Crystal	Symmetry	System	Method	Remark	Result
bare Ir(111)	-	full inhibitor layer of aniline (bound by aniline → aniline*), 1.59 nm² cell, 1.3 molecules per nm²	r²SCAN+rVV10	one more molecule would fit	mean length of the N-Ir bonds to the surface 2.21 Å; mean length of the C-Ir bonds to the surface 2.17 Å; mean Bader charge of a molecule's largest adsorbed fragment -0.17 e; change in the cell's dipole moment from the uninhibited surface (positive if its positive end points outward) 1.81 e Å
NbNiAs2	Pnma	r2SCAN structure, axes b < a < c	DFT (r2SCAN)	-	ballistic conductance per area (across the (001) plane) 0.260 ×10¹⁵ S/m²; ballistic conductance per area (across the (100) plane) 0.306 ×10¹⁵ S/m²; ballistic conductance per area (across the (010) plane) 0.329 ×10¹⁵ S/m²; ballistic conductance per area (across the (110) plane) 0.323 ×10¹⁵ S/m²; ballistic conductance per area (across the (101) plane) 0.304 ×10¹⁵ S/m²; ballistic conductance per area (across the (011) plane) 0.325 ×10¹⁵ S/m²
shorted MIM capacitor with a wurtzite AlN(0001) dielectric and W(110) electrodes	-	8 cation planes thick, bcc W strained to fit the film, abrupt single-domain model, polarized from bottom to top, with one N moved from the film's outermost layer into the electrode at the bottom interface, one per 42 Å², neutral cell, planes counted from the interface that the polarization points away from	r²SCAN+rVV10	not checked against measurements	out-of-plane polar cation-anion offset in cation plane 2 0.59 Å; out-of-plane polar cation-anion offset in cation plane 3 0.60 Å; out-of-plane polar cation-anion offset in cation plane 4 0.60 Å; out-of-plane polar cation-anion offset in cation plane 5 0.60 Å; out-of-plane polar cation-anion offset in cation plane 6 0.60 Å; out-of-plane polar cation-anion offset in cation plane 7 0.60 Å
CuAu-I ordered InGaAs2	-	Zr_i diffusion, an ordered alloy, path: the lowest for long-range travel within one plane, charge +2	hybrid DFT (HSE06)	not checked against measurements	migration barrier 1.18 eV; migration volume (positive if pressure raises the barrier) -7.9 Å³; slope of the migration barrier with tensile biaxial strain in the (001) plane 52 meV/%; slope of the migration barrier with tensile strain under uniaxial stress along [100] of the tetragonal cell (minimum over orientations) 16 meV/%; slope of the migration barrier with tensile strain under uniaxial stress along [100] of the tetragonal cell (maximum over orientations) 35 meV/%
wurtzite AlN doped with Sc (41.7% of all cation sites), with the dopants filling adjacent c-planes in sequence	-	stress-free, Al28Sc20N48 cell	r²SCAN+rVV10	-	mean Born effective charge of Sc (perpendicular to c) 3.17 e; mean Born effective charge of Sc (along c) 2.86 e; mean Born effective charge of Al (perpendicular to c) 2.60 e; mean Born effective charge of Al (along c) 2.93 e; mean Born effective charge of N (perpendicular to c) -2.84 e; mean Born effective charge of N (along c) -2.90 e
MgO (magnesium monoxide)	-	oxygen-site phosphorus, neutral, 1 unpaired electron, 1e20 defects/cm³	r²SCAN + T-matrix and Boltzmann transport	this method missed its lab check; leaves out scattering by the defect's spin or reorientation; the change in the bonds probably reaches beyond the atoms calculated	reduction of the lattice thermal conductivity at 300 K 38 %; added thermal resistivity at 300 K 11 m K/kW
gaseous InMe2(iPr)	-	name: isopropyldimethylindium	binary-encounter-Bethe (BEB) theory on Hartree-Fock orbitals with an ωB97M-V threshold	not checked against measurements	electron-impact ionization rate coefficient (Maxwellian electrons, kT = 2 eV) 6e-16 m³/s; electron-impact ionization rate coefficient (Maxwellian electrons, kT = 3 eV) 4.2e-15 m³/s; electron-impact ionization rate coefficient (Maxwellian electrons, kT = 5 eV) 2.5e-14 m³/s; electron-impact ionization rate coefficient (Maxwellian electrons, kT = 10 eV) 1.3e-13 m³/s
a-SiO2 slab with 4.1 surface OH per nm²	-	reaction [C8H11O2Si]* + Mo(CO)6 → [C8H11O2Si]Mo(CO)5* + CO at a full inhibitor layer of trimethoxy(phenyl)silane (bound by SiPh(OMe)3 + H* → SiC8H11O2* + CH4O; 2.1 per nm²), 1.45 nm² cell, gas at 10 Pa	transition-state theory on HSE06-D3(BJ)//r²SCAN+rVV10	not checked against measurements; one patch of a glass that a learned potential made; the slab has a lower form; with estimated vibrations	log10 of the net rate per site in s⁻¹, ignoring competing reactions (150 °C) -7.9; log10 of the net rate per site in s⁻¹, ignoring competing reactions (250 °C) -6.3; log10 of the net rate per site in s⁻¹, ignoring competing reactions (350 °C) -5.2